Calculated properties

Within r2SCAN, a Ga atom (bonded to 5 O; 3.74 Å from the defect) at an O vacancy (charge 0; the missing O was bonded to 3 In and 1 Ga; nearest metals Ga at 1.8 Å, In at 2.0 Å, In at 2.0 Å, In at 2.8 Å and In at 3.6 Å) in a-In-Ga-O (cation ratio In:Ga = 1:2) (remark: not checked against measurements; a learned potential made the glass; with the core hole its sign may differ) is found to have a Ga 1s binding energy shift in the initial-state approximation, relative to the Ga mean in the pristine film of 0.24 eV and an initial-state gallium 1s core-electron binding energy minus that of the same atom without the defect of 0.12 eV.
Within PBEsol on HSE06 geometries, W in an interstitial position in α-aluminum(III) oxide (R-3c) (charge +2, spin 1, about S6 symmetry, nucleus: Al with 6 O at 1.78 to 2.18 Å, 2.31 Å from the atom with the most spin, mean of 2 alike) is found to have a quadrupole coupling constant CQ(²⁷Al) of -9.65 MHz and a ∫(ρ↑ − ρ↓) dV over the atom's Voronoi cell of 0.007 electrons.
an α-In2Se3-type monolayer of GaInTe3 (Te-Ga-Te-In-Te from the bottom) (relaxed from a polar start, fourfold metal below and sixfold above) was studied in r2SCAN+rVV10 (remark: not checked against measurements), where its E_VBM − E_vac(top) at 0.27 of the way from Γ to M equals -5.609 eV and its conduction band minimum at Γ relative to the top vacuum level equals -5.122 eV.
Within r2SCAN with semicore states, a Zn atom (bonded to 4 O at 1.90 to 2.02 Å) in amorphous In-Ga-Zn-O (In:Ga:Zn = 1:3:6) (defect-free, melt-quenched sample 8) (remark: such values missed their lab check; a learned potential made the glass) is found to have a nuclear quadrupole coupling constant C_Q of ⁶⁷Zn of 15.4 MHz.
Within RPBE on r2SCAN+rVV10 geometries, the Mo/o-Hf0.5Zr0.5O2/Mo stack in short circuit ((001)-oriented Pca2_1 film, (110)-oriented metal) (8 cation planes thick, ordered alloy, bcc Mo strained to fit the film, single domain, polarization counted from cubic fluorite, with In in place of all the outermost cations and 1/2 O removed for each outermost cation at its top interface, polarized toward the top interface) (remark: the same calculation in HSE06 missed its lab check; an interface reacted) is found to have an n-type SBH (polarization away from the interface) of 1.52 eV, a Schottky barrier for electrons ΦBn (P toward the contact) of 2.10 eV, a Schottky barrier for holes ΦBp (P away from the contact) of 2.64 eV and a hole injection barrier at the electrode to which the polarization points of 2.07 eV.
Within r2SCAN, an O atom (bonded to 2 Ga; 2.50 Å from the defect) at an O vacancy holding one H (charge -1; as H on metal; the missing O was bonded to 3 Ga; nearest metals Ga at 1.8 Å, Ga at 1.8 Å, Ga at 1.9 Å, Zn at 3.6 Å and Ga at 3.6 Å) in a-Ga-Zn-O (cation ratio Ga:Zn = 5:1) (remark: such values missed their lab check; a learned potential made the glass; metals trap two of the electrons) is found to have a C_Q (e²qQ/h) of ¹⁷O of -5.27 MHz and a ηQ of 0.77.
Within PBEsol ΔSCF on r2SCAN+rVV10 geometries, an N atom (bonded to 2 C and Hf, and to Ta of the surface; N-C 1.47 Å, N-Hf 2.12 Å, N-surface Ta 2.35 Å) of intact adsorbed Hf(NMe2)4 on clean c-TaN(100) with a distorted structure (0.65 nm⁻² coverage) (remark: its lab check passed, but had no case like this; the thin slab distorts; the surface is metastable, as it has a lower form; the slab is probably too thin, so it may be 0.4 eV off; the hole is probably overscreened in this small cell) is found to have a N 1s core-level binding energy relative to EF (calibrated against one experimental peak) of 399.95 eV and a N 1s relative binding energy (substrate line set to zero) of 1.31 eV.
Within r2SCAN+rVV10//rev-vdW-DF2, the reaction Ti(cyclo[CCHCHCHCH])(CH3)2(Cp)* → Ti(CH3)2(Cp)* + cyclo[CCHCHCHCH]* on Si/Ti-terminated C54-TiSi2(131) (axes a < b < c) (remark: the same calculation in rev-vdW-DF2 missed its lab check; an adsorbate's ring lies on the surface, and has nearly left its metal) is found to have a reaction barrier measured from the adsorbed reactant of 1.05 eV.
Within r2SCAN ΔSCF on r2SCAN+rVV10 geometries, an O atom (in a molecule with no bond to the surface; bonded to C and Si; one of 3 alike) of intact adsorbed Si(nPr)(OMe)3 on NH2- and NH-covered beta-phase Si3N4(0001) (6.0 and 6.0 per nm², respectively) (0.67 nm⁻² coverage) (remark: not checked against measurements) is found to have a core-level O 1s binding-energy shift (relative to O bonded to C and Si in gaseous Si(nPr)(OMe)3) of -0.39 eV, an initial-state part of the O 1s shift (relative to O bonded to C and Si in gaseous Si(nPr)(OMe)3) of 0.34 eV and a final-state (screening) part of the O 1s shift (relative to O bonded to C and Si in gaseous Si(nPr)(OMe)3) of -0.73 eV.
An O atom (bonded to 4 Zn; 3.16 Å from the defect) at an O vacancy holding one H (charge -1; as H on metal; the missing O was bonded to 4 Zn; nearest metals Zn at 1.8 Å, Zn at 1.8 Å, Zn at 2.0 Å, Zn at 2.2 Å and Ga at 3.1 Å) in a-Ga-Zn-O (cation ratio Ga:Zn = 1:2) was studied in LAK on r2SCAN geometries (remark: such values missed their lab check; a learned potential made the glass; it may ionize in a larger cell; metals trap two of the electrons, and in HSE06 such forms are almost never as stable as charge +1), where its C_Q (e²qQ/h) of ¹⁷O equals -2.47 MHz.
Within ωB97M-V//ωB97X-D3(BJ), the gas-phase oxygen transfer Ir(hfac)(CO)2 + N2O → IrO(hfac)(CO)2 + N2 (hfac: hexafluoroacetylacetonate) (remark: this method missed its lab check on activation energies; a far lower saddle may exist) is found to have a 298 K enthalpy of the transition structure for elementary step 2 of 2 on the singlet PES relative to infinitely separated reactants of 180.2 kJ/mol.
The ligand transfer F* + AlCl(CH3)2 → Cl* + AlF(CH3)2, which hands Cl to a top Hf atom (originally bonded to 6 F) on HfF4(-111) (1.78 nm² cell) was studied in HSE06-D3(BJ)//r2SCAN+rVV10 (remark: not checked against measurements), where its relative energy of the most stable bound configuration found, referenced to the separated reactants equals -1.75 eV and its reaction energy from the most strongly bound state found to the separated products equals 1.72 eV.
a monolayer of HfOBr2 isostructural with NbOI2 (paraelectric reference structure, lattice constants of the ferroelectric phase) was studied in r2SCAN+rVV10 (remark: not checked against measurements; it has no polar well), where its total energy with respect to the polar structure equals 0.0 meV per 8-atom cell.
Substitutional Cd on the Zn site in MgSe4Zn3 (P-43m) (atomically ordered alloy) was studied in HSE06, where its sole stable charge state equals 0.00 e.
Hf0.5Zr0.5O2:Tm (Pca2₁, 12.5% cation-site substitution, 3.12% of O sites vacant for charge balance) (fully relaxed, single Hf14Zr14Tm4O62 SQS) was studied in r2SCAN+rVV10, where its average QTAIM atomic charge of Tm equals 2.21 e, its average QTAIM atomic charge of Hf equals 2.72 e, its average QTAIM atomic charge of Zr equals 2.68 e and its average QTAIM atomic charge of O equals -1.36 e.
Within ωB97M-V/C-PCM//B3LYP-D4, the Ge(GeH3)3-GeH3/H2O etch reaction (germanium cluster model, Ge-Ge bond breaking, NH3-assisted, aqueous) (3 extra explicit H2O, [etchant] = 1 M, direct route, no adduct) (remark: this method missed its lab check; the change with temperature is unreliable; ωB97M-V's barriers for Ge and SiGe are far above those from measured etch rates) is found to have a common logarithm of the transition-state theory (TST) rate per bond per second in 1 molar etchant at 80 °C of -11.8.
Within r2SCAN, an ordered alloy with Be substituting for 1 of 8 In atoms in indium monophosphide (F-43m) (electrically neutral F-43m cell of In7BeP8, tensile test along [111], fully relaxed apart from the imposed strain) is found to have a tensile Cauchy stress σ at a strain of 12.5% of 9.01 GPa, a tensile Cauchy stress σ at a strain of 15% of 10.1 GPa, a tensile Cauchy stress σ at a strain of 17.5% of 11.0 GPa, a tensile Cauchy stress σ at a strain of 18.9% of 11.0 GPa, a tensile Cauchy stress σ at a strain of 19.5% of 11.0 GPa and a tensile Cauchy stress σ at a strain of 20% of 10.9 GPa.
one Br atom on suspended single-layer hexagonal BN containing a one-ring (six-atom) vacancy with 6 edge atoms each passivated by a single H (at the top of the permeation barrier) was studied in r2SCAN+rVV10, where its maximum guest harmonic frequency in the rigid-sheet approximation equals 192 cm⁻¹ and its ω_harm of the guest (2nd highest mode, fixed sheet) equals 183 cm⁻¹.
amorphous W48N12O40 (melt-quenched) was studied in LDA on PBEsol geometries (remark: a learned potential made the glass), where its electronic DOS N(εF) per atom equals 0.35 states/(eV atom).
Within PBEsol, the band of the antisymmetric Ru-O stretch of O bonded to three Ru and Ti (one mode per cell) at the reacting site after the step TiCl4 → TiCl3* + Cl* on Ru(0001), with a quarter layer of O in hcp hollows (2×2) (simulation cell of 1.0 nm²) (remark: the product may have lower forms) is found to have a d_avg of the bonds involved in the stretching mode of 2.138 Å.
a bilayer of GaSe-type Ga2SeTe (Se-Ga-Ga-Te from the bottom) in AbbA BaaB stacking (sites lettered from the bottom, anions in capitals) was studied in r2SCAN+rVV10 (remark: not checked against measurements), where its calculated band gap equals 1.34 eV.
the reaction Al(N(CH3)2)(Me-amd)* → Al(N(CH3)2)* + Me-amd* on Al/Cu-terminated θ-CuAl2(101) (Me-amd: N,N'-dimethylacetamidinate) was studied in harmonic transition-state theory on r2SCAN+rVV10//rev-vdW-DF2 (remark: the same calculation in rev-vdW-DF2 missed its lab check on barriers; the saddle has no imaginary mode on a rigid slab), where its log10 k_fwd (s⁻¹) at 200 °C equals -2.1, its log10 k_fwd (s⁻¹) at 300 °C equals 0.1, its log10 k_fwd (s⁻¹) at 400 °C equals 1.7 and its 300 °C reverse rate constant per site at unit coverages, log10(k/s⁻¹) equals 5.7.
polar orthorhombic HfO2 (space group Pca2_1) with 6.25% of the cations replaced by Al and 3.12% of the anions replaced by H (fully relaxed, single Hf30Al2O62H2 SQS) was studied in HSE06 (remark: not checked against measurements), where its ⟨ε∞⟩ equals 4.38.
the reaction Rh(CH2CHCH2)(CO)2* → Rh(CO)2* + CH2CHCH2* on Rh(211) precovered with 7.5 CO per nm² (1.07 nm² cell) was studied in rev-vdW-DF2 (remark: this method missed its lab check on clean surfaces' barriers; the layer rearranges into a higher form than its reference, and a lower one may exist), where its reaction barrier measured from the adsorbed reactant equals 0.79 eV and its transition-state energy referenced to the vapour-phase reactant equals -1.89 eV.
Within ωB97M-V/SMD//B3LYP-D4, the reaction of the HF2⁻ anion with Si(GeH3)(SiH3)(OH)–GeH3 (model compound for SiGe) that cleaves the Si–Ge linkage in water (plus 3 explicit H2O, etchant conc. 1 M, proceeding associatively) (remark: this method missed its lab check) is found to have a G_rel of the reactant complex (RC) at 25 °C, with the infinitely separated reactants set to zero of 17.8 kJ/mol, a free energy of TS1 with respect to the isolated reactants at 25 °C (Si–F formation with 2 H transfers) of 56.5 kJ/mol, a relative free energy ΔG of the adduct IM1 at 25 °C (separated reactants taken as zero) of 35.8 kJ/mol, a Gibbs free energy change at 25 °C from the separated reactants to the second intermediate, with the bond broken and a new group bonded to the central atom of 42.2 kJ/mol and a ΔGPC relative to isolated reactants (T = 25 °C) of -80.8 kJ/mol.
A Ga atom (bonded to 4 O; 3.07 Å from the defect) at interstitial H (charge -1; as a hydroxyl; nearest metals Zn at 2.2 Å, Zn at 2.4 Å, Ga at 2.5 Å, Ga at 3.0 Å and Ga at 3.0 Å) in amorphous Ga-Zn oxide (Ga:Zn = 1:1) was studied in r2SCAN (remark: such values missed their lab check; a learned potential made the glass; metals trap two of the electrons; includes a lasting rearrangement of the glass), where its ⁷¹Ga C_Q equals -5.2 MHz and its ηQ equals 0.70.
Within r2SCAN ΔSCF on r2SCAN+rVV10 geometries, a C atom (bonded to 3 H and C; one of 4 alike) of intact adsorbed Si(OEt)4 on GaAs(110) (clean surface) (0.74 nm⁻² coverage) (remark: its lab check passed, but had no case like this) is found to have a BE(C 1s) relative to E_vac of the surface prior to adsorption (single-line experimental calibration) of 290.44 eV.
The etch step NF3(g) → F (on 1 Si) + NF2 (on 1 Ge) (NF3 breaking its N-F bond) on unpassivated Si0.5Ge0.5(100), p(2×2) buckled-dimer reconstruction (in-plane cell area of 1.22 nm²) was studied in rev-vdW-DF2//r2SCAN+rVV10 (remark: not checked against measurements; one random arrangement of the alloy), where its initial-state adsorption energy Ead (negative for binding) equals -0.18 eV and its ΔE_rxn from isolated reactants to product equals -3.73 eV.
Within r2SCAN+rVV10, a shorted capacitor of polar (Pca21) Hf0.5Zr0.5O2 (001) between W(110) electrodes (8 cation planes thick, ordered alloy, bcc W strained to fit the film, abrupt single-domain model, polarization counted from cubic fluorite, with Zr in place of all the outermost cations at its top interface, polarized toward the top interface, planes counted from the interface that the polarization points away from) (remark: not checked against measurements) is found to have a layer-resolved density of states at EF for cation layer 7 of 0.0078 per eV per cation and a layer-resolved density of states at EF for cation layer 8 of 0.19 per eV per cation.
the product complex of the gas-phase ligand exchange Nb(C2H5)F4 + Zn(C2H5)2 → Nb(C2H5)2F3 + Zn(C2H5)F (singlet) was studied in ωB97X-D3(BJ), where its molar entropy at 298 K and 1 bar referenced to the isolated reactants equals -200.2 J/(mol K), its F–Zn bond length for the shorter additional bond between the two reactants equals 2.16 Å, its Mayer BO (F-Zn, shorter additional reactant–reactant bond) equals 0.21, its fluorine–zinc interatomic distance (longer additional reactant–reactant bond) equals 2.21 Å, its bond order (Mayer) of the longer extra fluorine–zinc bond joining the two reactants equals 0.18 and its Hirshfeld group charge Q of the atoms originating from the first reactant equals -0.17 e.
Within PBEsol on r2SCAN geometries, one impact of a neutral 35 eV Ar atom on (100)-oriented silicon with 10.2 × 10¹⁴ chlorine atoms/cm² added to its bare p(2×2) asymmetric-dimer surface (incident along the surface normal, aim point 0.1 Å from the topmost Si, trajectory 1.85 Å from Cl (1.0 Å above the top) and 0.10 Å from a top Si, T = 0 K, at peak force on the projectile) (remark: not checked against measurements; one trajectory, not a mean) is found to have a potential energy V (zero for the slab at rest with the projectile far away) of 19.58 eV.
A C atom (in C12H10Co2O6; bonded to 3 C and Co) of reacted dicobalt hexacarbonyl tert-butylacetylene (rearranged) on bare monoclinic-phase HfO2 (-111) substrate (0.76 nm⁻² coverage) was studied in PBEsol ΔSCF on r2SCAN+rVV10 geometries (remark: its lab check passed, but had no case like this; other products may be lower; less sure, as electrons probably drifted into a level that the hole pulls down), where its BE(C 1s) relative to E_vac of the surface prior to adsorption (single-line experimental calibration) equals 290.54 eV.